compound & space group & case & functional & remark & direction-averaged hole mass m_h (harmonic mean) [m0] \\
\hline
Sn3SSe5 & Cm & free-standing 2D crystal, number of layers: 2 & PBE+D3(BJ) & - & 0.343 \\
GeCSi4 & C2221 & - & r²SCAN & - & 0.387 \\
Hf4SnGeSi2O16 & P-4m2 & - & PBEsol & doubtful & 3.030 \\
TiSnSi8C10 & Pm & - & LDA & doubtful & 0.641 \\